Computed values

HSE06 gives ordered Zn₀.₅Hg₀.₅Se₀.₁₂₅S₀.₁₂₅Te₀.₇₅ (Cm) a computed band-gap energy of 0.27 eV. HSE06 gives oxygen-site hydrogen (HO) (site 3 of 4) in CaAl<sub>2</sub>O<sub>4</sub> (monocalcium aluminate) (P2<sub>1</sub>/m) (6.25% H) an a-axis lattice constant of 5.554 Å, a lattice parameter b of 3.764 Å, a lattice parameter c of 7.156 Å, an average nearest-neighbor distance at the 2-coordinate dopant site of 1.886 Å and a relative change in mean atomic volume of 1.472 %. r2SCAN+rVV10 gives RhMnNi<sub>2</sub>Se<sub>8</sub> (C2/m) (remark: not the ground state) a Voigt-Reuss-Hill Poisson ratio ν<sub>VRH</sub> of 0.307. PBEsol predicts that ZrTaCo<sub>2</sub>Ni<sub>2</sub> (Imm2) has a V/N of 12.8 Å3/atom. r2SCAN gives Hf<sub>2</sub>Co<sub>5</sub>B<sub>4</sub> (Fmmm) a D(E) averaged from about 0.4 eV below to about 0.4 eV above E<sub>F</sub> of 0.477 states/eV per atom. PBEsol+D3(BJ) gives neutral fluorine in an interstitial position (F<sub>i</sub>) in La<sub>2</sub>H<sub>2</sub>Cl<sub>3</sub>I (P3m1) (32-atom cell) (remark: doubtful) a total magnetic moment per cell of 0.000 μ_B and a largest atomic spin magnetic moment of 0.000 μ_B. vdW-DF-C09 gives the (100) surface of BaCoO3 (Cmcm) (11.4 Å film) a D(E) averaged from about 0.2 eV below to about 0.2 eV above E<sub>F</sub> of 0.843 states/eV per atom, a DOS spin polarization near E<sub>F</sub> of -47.65 % and a largest atomic spin magnetic moment of 1.393 μ_B. PET-OMat-S (machine-learned potential) gives an YAlN<sub>2</sub>(010) slab (Pna2<sub>1</sub>) (3.5 Å film) a surface energy σ of 1.21 J m⁻². r2SCAN+rVV10 gives a neutral tungsten-on-molybdenum antisite defect (WMo) (site 1 of 2) in a sheet of W<sub>3</sub>Mo<sub>2</sub>S<sub>10</sub> (30-atom cell) a valence band maximum below the vacuum level of 6.03 eV. PBEsol gives a neutral nitrogen vacancy (Vac<sub>N</sub>) (site 3 of 3) in Ta<sub>3</sub>V<sub>2</sub>N<sub>5</sub> (P-6m2) (40-atom cell, from the pure elements) an E<sub>f</sub> of 4.78 eV. PET-MAD-S 1.6 (machine-learned potential) gives a neutral N interstitial in Hf2Zr3C2N3 (Cm) (30-atom cell, from the pure elements) an E<sub>f</sub> of 1.62 eV. PBEsol+DMFT predicts that Nb<sub>2</sub>Mo<sub>2</sub>O<sub>9</sub>N (Imma) (far pair) has a maximum PM-phase persistent d-shell moment of 0.066 μ_B and a largest instantaneous d-shell magnetic moment of 1.422 μ_B. PBEsol predicts that hafnium-site niobium (Nb<sub>Hf</sub>) (site 4 of 4) in Hf<sub>4</sub>TiV<sub>2</sub>N<sub>7</sub> (R3m) (8.33% Nb) (remark: doubtful: the cells may differ in a second way, such as a distortion that only some of them made, so their differences needn't come from the stated change) has an a-axis lattice constant of 3.095 Å, a lattice parameter c of 52.03 Å, an average nearest-neighbor distance at the 6-coordinate dopant site of 2.239 Å and a relative change in mean atomic volume of -0.150 %. EAM (force field) gives TaAu<sub>5</sub> (C2/m) (remark: doubtful: it relaxed to a cell whose proportions differ from the given one's by over 8%) a bulk modulus B<sub>0</sub> of 147 GPa. r2SCAN gives BaAs<sub>3</sub> (C2/m) a formation enthalpy of -0.78 eV atom⁻¹. BEEF-vdW predicts that a neutral zirconium vacancy (VZr) (next to 3 C) in Zr<sub>3</sub>InCN (P-3m1) (36-atom cell, from the pure elements) (remark: doubtful: it includes the strain energy of another functional's geometry) has an E<sub>f</sub> of 5.00 eV.